Simulation summary

| compound | space group | case | theory | remark | result |
|---|---|---|---|---|---|
| ferroelectric lithium tantalate | R3c, #161 | vanadium on the Ta site, with the pure elements as reservoirs | rev-vdW-DF2 with HSE06 band edges | not checked against measurements | defect formation energy E^f for a mid-gap Fermi level 2.38 eV; energetically most favorable charge state, Fermi level halfway between VBM and CBM 0.00 e |
| orthorhombic yttrium fluoride | - | interstitial Ar atom (Arᵢ), with the pure elements as reservoirs | rev-vdW-DF2 with HSE06 band edges | a lower state may be missing; not checked against measurements | defect formation energy E^f for a mid-gap Fermi level 5.04 eV; energetically most favorable charge state, Fermi level halfway between VBM and CBM 0.00 e |
| GaAl₃P₄ (gallium aluminum phosphide) | P-43m, #215 | C on the P site (CP), an ordered alloy, with the pure elements as reservoirs | HSE06 hybrid DFT | not checked against measurements | defect formation energy E^f for a mid-gap Fermi level 2.37 eV; energetically most favorable charge state, Fermi level halfway between VBM and CBM -1 e; defect formation energy of the -1 charge state for EF at the valence band edge 3.52 eV |
| Mg₃CdTe₄ (magnesium cadmium telluride) | P-43m, #215 | Ge on the Te site (GeTe), an ordered alloy, in the growth that favours it most, with chemical potentials relative to the elements of 0 eV for Ge and -1.03 eV for Te | r2SCAN+rVV10 with HSE06 band edges | not checked against measurements | defect formation energy E^f for a mid-gap Fermi level 2.76 eV |
| GaAlSb₂ (gallium aluminum antimonide) | P-4m2, #115 | Ru on the Al site (RuAl), an ordered alloy, with the pure elements as reservoirs | HSE06 hybrid DFT | a hybrid suits this metal reservoir poorly; not checked against measurements | defect formation energy E^f for a mid-gap Fermi level 2.16 eV; energetically most favorable charge state, Fermi level halfway between VBM and CBM 0.00 e; defect formation energy of the +1 charge state for EF at the valence band edge 1.73 eV; defect formation energy of the 0 charge state for EF at the valence band edge 2.16 eV; defect formation energy of the -1 charge state for EF at the valence band edge 2.91 eV; defect formation energy of the -2 charge state for EF at the valence band edge 3.96 eV |
| Ga₇AlAs₈ (gallium aluminum arsenide) | F-43m, #216 | interstitial Cu atom (Cuᵢ), an ordered alloy, with the pure elements as reservoirs | HSE06 hybrid DFT | a lower state may be missing; not checked against measurements | defect formation energy E^f for a mid-gap Fermi level 1.33 eV; energetically most favorable charge state, Fermi level halfway between VBM and CBM 1 e; defect formation energy of the +1 charge state for EF at the valence band edge 0.59 eV |
| YAl₃N₄ (yttrium aluminum nitride) | Cm, #8 | Ce on the Y site (CeY), an ordered alloy, with the pure elements as reservoirs | HSE06 hybrid DFT | a hybrid suits this metal reservoir poorly; not checked against measurements | defect formation energy E^f for a mid-gap Fermi level 0.20 eV; energetically most favorable charge state, Fermi level halfway between VBM and CBM 1 e; defect formation energy of the +1 charge state for EF at the valence band edge -1.66 eV; defect formation energy of the 0 charge state for EF at the valence band edge 0.61 eV |
| Ge₄Se₃S | P-1, #2 | Zn on the Ge site (ZnGe), an ordered alloy, on the 2i site with 1 S + 2 Se neighbours at a mean 2.53 Å, with the pure elements as reservoirs | HSE06 hybrid DFT | not checked against measurements | defect formation energy E^f for a mid-gap Fermi level -0.57 eV; energetically most favorable charge state, Fermi level halfway between VBM and CBM 0.00 e; defect formation energy of the 0 charge state for EF at the valence band edge -0.57 eV; defect formation energy of the -2 charge state for EF at the valence band edge 2.02 eV |